First-principles data

We ran r2SCAN meta-GGA on LuYV2O8 (I-4m2) and found that its mean atomic volume is 13 Å³ per atom.
When C13H10Br2N2 (C2/c) is calculated with r2SCAN+rVV10, the mean atomic volume is 11 Å³ per atom.
When TiWCrMn (F-43m) is calculated with r2SCAN meta-GGA, the mean atomic volume is 13 Å³ per atom.
When AlPdPr (P-62m) is calculated with r2SCAN meta-GGA, the mean atomic volume is 22 Å³ per atom.
We ran r2SCAN meta-GGA on Ru4VHf5 (P4/mmm) and found that its mean atomic volume is 17 Å³ per atom.
We ran r2SCAN+rVV10 on Na2BaTiSe4 (I-42m) and found that its mean atomic volume is 29 Å³ per atom.
When VMoS4 (P-6m2) is calculated with r2SCAN+rVV10, the mean atomic volume is 18 Å³ per atom.
We ran r2SCAN meta-GGA on Ga5Co6Sc (Cmmm) and found that its mean atomic volume is 12 Å³ per atom.
We ran r2SCAN meta-GGA on Zn9Au2Sr3 (Immm) and found that its mean atomic volume is 20 Å³ per atom.
When Sn2LaCa (Amm2) is calculated with r2SCAN meta-GGA, the mean atomic volume is 31 Å³ per atom.
We ran r2SCAN meta-GGA on PtPd3Ca2Si4 (P-4m2) and found that its mean atomic volume is 17 Å³ per atom.
When V3Hf2Ge4 (P21/c) is calculated with r2SCAN meta-GGA, the mean atomic volume is 16 Å³ per atom.
When VCo10B3 (Fm-3m) is calculated with r2SCAN meta-GGA, the mean atomic volume is 10 Å³ per atom.
When Ba2InO7H7 (C2/c) is calculated with r2SCAN meta-GGA, the mean atomic volume is 12 Å³ per atom.
When BiPm2Na3Se6 (C2/m) is calculated with r2SCAN+rVV10, the mean atomic volume is 26 Å³ per atom.
We ran r2SCAN meta-GGA on BaPd(PO4)2 (C2/m) and found that its mean atomic volume is 13 Å³ per atom.
We ran r2SCAN meta-GGA on PdRh2Sc4 (R-3m) and found that its mean atomic volume is 19 Å³ per atom.
When NiCu2O2 (C2/c) is calculated with r2SCAN meta-GGA, the mean atomic volume is 12 Å³ per atom.
When Rb2NaWF6 (Fm-3m) is calculated with r2SCAN+U, the mean atomic volume is 16 Å³ per atom.
We ran r2SCAN+rVV10 on C17H6F4I2N2O (P-1) and found that its mean atomic volume is 13 Å³ per atom.
We ran r2SCAN meta-GGA on Sn6CaSr (P-6m2) and found that its mean atomic volume is 29 Å³ per atom.
We ran r2SCAN meta-GGA on NiCu (Fd-3m) and found that its mean atomic volume is 11 Å³ per atom.
When In2Ag4MgBa (R-3m) is calculated with r2SCAN meta-GGA, the mean atomic volume is 24 Å³ per atom.
We ran r2SCAN+rVV10 on UK2Sb2Se6 (C2/m) and found that its mean atomic volume is 31 Å³ per atom.